Calculated properties

With r2SCAN, we obtain for monoclinic MgCa2Ge2 in C2/m, #12 an energy of the cheapest swap of two unlike atoms of 1.49 eV.
Calculations on rhombohedral ScZn2SbO6 in R3, #146 with r2SCAN yield a magnetic moment of 0.00 μB per atom.
Calculations on cubic ordered In0.875Al0.125P in F-43m, #216 with HSE06 yield a formation energy of -0.38 eV per atom.
Calculations on La6MoO12 in R-3 with r2SCAN yield a calculated band gap of 2.78 eV.
Calculations on triclinic TiSn7O40S8 in P-1, #2 with r2SCANh yield a volume of 13.0 Å³ per atom.
Calculations on the monoclinic Ga2Ni4Pr3 (001) surface in C2/m, #12 with RPA, on RPBE's structures yield an adsorption energy of CO in the RPA of -1.41 eV.
Calculations on CuAu-ordered Ga0.5Al0.5As with r2SCAN yield a density of 4.49 g/cm³ and an energy above competing phases of 4 meV/atom.
Calculations on rhombohedral CrMgN2 in R-3m, #166 with r2SCAN+rVV10 yield a formation energy of -0.92 eV per atom.
Calculations on L10 GaTi with r2SCAN yield a bulk modulus of 128 GPa.
With r2SCAN, we obtain for half-Heusler TiPtSn in F-43m a magnetic moment of 0.00 μB per atom.
Calculations on Ir in dilute solid solution in rhombohedral Ti4CN3 in R-3m, #166 with r2SCAN yield a heat of solution of Ir of 3.11 eV, a heat of solution of Ir at saturation of 3.45 eV and a change of volume by one atom of Ir of 1.1 Å³.
With r2SCAN, we obtain for Fe2Pd3 in Cmcm a density of 10.10 g/cm³, an energy above competing phases of 33 meV/atom, a cohesive energy of 4.44 eV/atom and a states at Fermi level of 0.52 per eV per atom.
With r2SCAN+rVV10, we obtain for orthorhombic Mn3Cs2S4 in Ibam, #72 a bulk modulus of 32 GPa.
With r2SCAN, we obtain for the triclinic Mo2Cu3O9 (121) surface in P-1, #2 a surface energy of 0.44 J/m².
With r2SCAN, we obtain for the (-132) surface of SrMg8Hg3S12 in P1 a surface energy of 0.52 J/m².
With r2SCAN, we obtain for the orthorhombic AlTa (010) surface in Cmmm, #65 a work function of 4.12 eV.
With r2SCAN, we obtain for a neutral selenium monovacancy in tetragonal In2Ba4Te2Se5 in P4/mbm, #127 a change of the net moment by a vacancy of 0.00 μB.
With r2SCAN, we obtain for the tetragonal InNi2Zr2 (111) surface in P4/mbm, #127 (spin polarisation off) a surface energy of 1.84 J/m².
With HSE06, we obtain for tetragonal scandium tellurate (Sc2TeO6) in P4_2/mnm, #136 a calculated least direct gap of 4.35 eV and a calculated band gap with spin-orbit coupling of 4.35 eV.
With r2SCAN, we obtain for the orthorhombic PdMo (100) surface in Pmma, #51 a work function of 4.88 eV.
With r2SCAN, we obtain for monoclinic Cu2GdO4 in C2/c, #15 a formation energy of -1.86 eV per atom.
Calculations on tetragonal FeLaSi in P4/nmm, #129 with r2SCAN yield a largest atomic moment of 2.42 μB, a magnetisation of 0.00 T, a size of the spin polarisation at Fermi level of 0.00 % and a lead of parallel spins over the best other order of -152 meV per magnetic atom.
Calculations on cubic Ti4As3 in I-43d, #220 with r2SCAN yield a shear modulus of 77 GPa and a Young's modulus of 196 GPa.
With DD-r2SCANH with spin-orbit coupling, we obtain for trigonal Zr5K4O12 in P-3m1, #164 a calculated band gap of 5.83 eV.